Q: What does r²SCAN+rVV10 give for trirutile ZnSb2O6(100) with a CrB-type NiB(010) overlayer?
A: The smallest cross-interface atomic separation is 1.37 angstrom and the dipole-induced potential shift at the interface is -1.26 eV.

Task: estimate the r²SCAN+rVV10 result for fcc Pt(111) with a hexagonal TaS2(0001) overlayer.
Answer: interface separation energy 1.58 J m-2, smallest cross-interface atomic separation 2.26 angstrom and contact potential difference 0.282 eV

Task: estimate the r²SCAN+rVV10 with HSE06 band edges result for hexagonal Si3N4(0001)/cubic Si(111).
Answer: valence band offset of the film with respect to the substrate -1.97 eV and conduction band offset of the film with respect to the substrate 2.71 eV
In experiments on the interface of Si with Si3N4 (amorphous), the valence band offset is 1.95 eV (in size, film, (001) face, face is that of the Si substrate) and the conduction band offset is 2 eV (in size, film).

Task: estimate the r²SCAN+rVV10 result for Fm-3m NbC(100) on Fm-3m NaI(100) (remark: this method failed a lab check: work of separation).
Answer: interface separation energy 0.400 J m-2

Q: What does r²SCAN+rVV10 with HSE06 band edges give for monolayer MoSe2 on Pt(111) (remark: this method failed a lab check: a barrier's change between two contacts, against spectra)?
A: The Schottky barrier Φn is 1.04 eV and the Schottky barrier Φp is 0.763 eV.

Q: What does r²SCAN+rVV10 give for tetragonal Sr2ZnN2(001) with a cubic BaO(100) overlayer?
A: The interface separation energy is 1.45 J m-2, the smallest cross-interface atomic separation is 2.51 angstrom and the dipole-induced potential shift at the interface is 0.123 eV.

Q: What does r²SCAN+rVV10 with HSE06 band edges give for R-3c LaAlO3(10-11) on P42/mnm GeO2(101)?
A: The valence band offset of the film with respect to the substrate is -1.67 eV and the conduction band offset of the film with respect to the substrate is -0.175 eV.

Q: What does r²SCAN+rVV10 with HSE06 band edges give for the α-Ga(001)/cubic ZnS(110) contact (remark: this method failed a lab check: a barrier's change between two metals on one substrate)?
A: The Schottky barrier Φn is 1.46 eV and the Schottky barrier Φp is 1.95 eV.

Q: What does r2SCAN give for cubic KTO in Pm-3m?
A: The high-frequency dielectric constant ε∞ (r2SCAN) is 4.91.
In the lab, it shows an electronic permittivity of 4.592.

Task: estimate the r2SCAN result for rhombohedral ScAl7O12 in R-3.
Answer: atomic volume 8.9 Å3/atom

Task: estimate the r²SCAN+rVV10 result for R3m ZrCl2(0001) on P42/mmc PtS(100).
Answer: interface separation energy 0.512 J m-2, smallest cross-interface atomic separation 2.56 angstrom and dipole-induced potential shift at the interface -1.24 eV

Task: estimate the r²SCAN+rVV10 with HSE06 band edges result for orthorhombic CaCl2(110)/rhombohedral KDyS2(10-14) (remark: 4f levels left out).
Answer: valence band offset of the film with respect to the substrate -2.05 eV and conduction band offset of the film with respect to the substrate 1.84 eV

Task: estimate the r2SCAN result for cubic Co8N in Fm-3m.
Answer: density 8.75 g/cc, E_hull (compound itself excluded from the hull) 86 meV atom⁻¹, crystal binding energy relative to isolated atoms 4.65 eV per atom and DOS(EF) 0.77 per eV per atom

Task: estimate the r²SCAN+rVV10 result for orthorhombic SrSnO3(010) with an orthorhombic FeAl3Si2(001) overlayer.
Answer: smallest cross-interface atomic separation 1.84 angstrom and dipole-induced potential shift at the interface 1.88 eV

Q: What does r²SCAN+rVV10 with HSE06 band edges give for rock-salt NaI(100)/cubic CdTe(110)?
A: The valence band offset of the film with respect to the substrate is -1.28 eV and the conduction band offset of the film with respect to the substrate is 1.90 eV.

Task: estimate the PBEsol result for monoclinic Ti8VReOs2B12 in P2/m.
Answer: G 227 GPa and Young's modulus 533 GPa

Q: What does r²SCAN+rVV10 with HSE06 band edges give for the hexagonal Ti5Si3(10-10)/cubic Li3Sb(110) contact (remark: this method failed a lab check: a barrier's change between two metals on one substrate)?
A: The Schottky barrier Φn is 0.508 eV and the Schottky barrier Φp is 0.520 eV.

Task: estimate the r²SCAN+rVV10 result for orthorhombic barium monogermanide in Cmcm (partner: GaN(10-10)).
Answer: W_adh with GaN(10−10) (DFT, r²SCAN+rVV10) 1.47 J m-2, r2SCAN+rVV10 wetting ratio with GaN(10−10) 1.88 and interfacial energy with GaN(10−10) (r2SCAN+rVV10) 1.01 J m-2

Task: estimate the r2SCAN result for hexagonal Sc2InO in P6_3/mmc.
Answer: net magnetic moment μ 0.00 μB per atom

Task: estimate the r²SCAN with HSE06 band edges result for SrSi on Si(001).
Answer: Schottky barrier Φn 0.393 eV and Schottky barrier Φp 0.726 eV

Q: What does r²SCAN+rVV10 give for I4/mmm Gd2BiO2(101) on Pnma TiSi(110)?
A: The interface separation energy is 1.38 J m-2, the smallest cross-interface atomic separation is 1.88 angstrom and the contact potential difference is -2.17 eV.

Q: What does r²SCAN+rVV10 with HSE06 band edges give for the hexagonal FeSn(0001)/hexagonal GaN(10-10) contact (remark: this method failed a lab check: a barrier's change between two metals on one substrate)?
A: The Schottky barrier Φn is 1.28 eV and the Schottky barrier Φp is 1.91 eV.

Task: estimate the r²SCAN+rVV10 result for the (100) surface of rock-salt HgO in Fm-3m.
Answer: E_vac − EF 5.21 eV

Q: What does r²SCAN+rVV10 give for hexagonal MgTe(10-10) with a bcc Mo(111) overlayer (remark: this method failed a lab check: work of separation)?
A: The interface separation energy is 1.74 J m-2.